First-principles data

formula & space group & lab value & method & result \\
\hline
ZrN (10$\bar{1}$1) & P6$_3$/mmc & ZrN (Fm-3m): work function = 3.9 eV & r2SCAN meta-GGA & electron work function 3.91 eV \\
RbKAgO(NO$_3$) & P4 & - & derived from DFT (r2SCAN) & E$_g$ (r2SCAN starting point of G0W0) 1.04 eV \\
Mg$_3$SbP & P6$_3$cm & - & HSE06+D3 & magnetic moment per atom 0.00 μB per atom \\
MgFe2O4 & Fd-3m & - & r2SCAN+U & calculated lowest direct bandgap 1.99 eV \\
BiPa$_2$S$_6$ & P$\bar{3}$ & - & r2SCAN+rVV10 & ΔE$_f$ -1.50 eV per atom \\
MnCuZnP$_2$ & Immm & - & r2SCAN+rVV10 & calculated bandgap energy 0.00 eV \\
Ca$_2$Pd$_2$O$_5$ & P2$_1$/c & - & r2SCAN meta-GGA & calculated bandgap energy 0.50 eV \\
LaCu$_7$O$_{12}$ & Im$\bar{3}$ & - & r2SCAN+U & ΔE$_f$ -0.98 eV per atom \\